DFT results

Task: estimate the DFT (PBE) result for the (11-20) face of B2NP (P3m1, trigonal) (slab thickness = 4.3 Å).
Answer: surface formation energy 0.4 J/m^2

Task: estimate the DFT (PBEsol) result for the Vac_{Pt}^0 defect (site 1 of 2) in Pt3Ti (Cmmm, orthorhombic) (-0.5% biaxial strain in the (110) plane, 32-atom supercell).
Answer: mean outward displacement of first-shell atoms from the defect site -0.054 angstrom and largest host-atom relaxation distance 0.076 angstrom

Q: What does DFT (PBEsol) give for the (010) surface of MnP-type PdSi (Pnma) (13.8 Å film)?
A: The surface formation energy is 1.6 J/m^2.

Task: estimate the LDA (VWN) result for the (0001) face of α-Ti (slab thickness = 11.6 Å) (remark: doubtful: it includes the strain energy of another functional's geometry).
Answer: surface formation energy 2.1 J/m^2
When Ti (P63/mmc) is measured, the mean surface energy is 1.7 J/m².

Task: estimate the r2SCAN meta-GGA result for CoFe2 (Fmmm, orthorhombic) (remark: doubtful: it includes the strain energy of another functional's geometry).
Answer: formation energy from the elements -0.1 eV/atom

Q: What does PBE+D3(BJ) give for W4As3Te2I3 (Pm, monoclinic)?
A: The electronic density of states near the Fermi level (within about 0.4 eV) is 0.484 states/eV per atom.

Q: What does DFT (PBE) give for a neutral Sc-on-Ga antisite in ScGa2Al3N6 (C2/m) (36-atom cell)?
A: The mean outward displacement of first-shell atoms from the defect site is 0.043 angstrom and the largest host-atom relaxation distance is 0.054 angstrom.

Task: estimate the r2SCAN meta-GGA result for the Vac_{Co}^0 defect in BiCo (P63/mmc, hexagonal) (periodic cell with 32 atoms).
Answer: electronic density of states near the Fermi level (within about 0.4 eV) 0.847 states/eV per atom

Q: What does DFT (PBE) give for the (100) face of α-PbO2-type GeO2 (Pbcn, orthorhombic) (slab thickness = 8.8 Å)?
A: The surface formation energy is 1.3 J/m^2.

Task: estimate the DFT-LDA result for a neutral Zn vacancy in zinc-blende ZnS (F-43m) (32-atom cell) (remark: doubtful: the moment doesn't fit the electron count, so bands are partly filled on this k-mesh).
Answer: total magnetic moment per cell 0.881 μ_B and largest atomic spin magnetic moment 0.136 μ_B

Q: What does vdW-DF-cx give for CuLaSrO4 (I4mm, tetragonal)?
A: The electronic density of states near the Fermi level (within about 0.2 eV) is 0.240 states/eV per atom.

Q: What does Stillinger-Weber (force field) give for ordered HgSe0.8Te0.2 (I-4m2, tetragonal) (remark: without LO-TO splitting)?
A: The maximum zone-center phonon frequency (no LO-TO splitting) is 213 cm^-1.